{"formula": "bare RuAl(110)", "case": "surface Ru atom (bonded to 6 Al and 4 Ru, and to O of the adsorbate; level with the adsorbate-free surface's top heavy atom) beside intact adsorbed HCOOH, coverage 1.00 per nm²", "xc": "RPBE ΔSCF on r²SCAN+rVV10 geometries", "remark": "its lab check passed, but had no case like this; at best metastable, as a reacted form is lower", "core-level Ru 3d5/2 binding-energy shift (relative to the substrate's own line) [eV]": -0.02}